First-principles data

| crystal | case | method | remark | Bader charge of the attacked Na [e] | Bader charge of the leaving O [e] |
|---|---|---|---|---|---|
| a-Na<sub>2</sub>Si<sub>2</sub>O<sub>5</sub> | reaction Na-O + NH3 → Na-NH2 + H-O of one molecule with one Na-O bond, at one 2.27 Å bond picked for a low transition state, with the attacked Na bonded to 4 O, and the leaving O to 1 Si and 3 Na at angles of 88°, 120° and 139° to the bond, before the molecule comes | r²SCAN+rVV10 | a learned potential made the glass | 0.89 | -1.63 |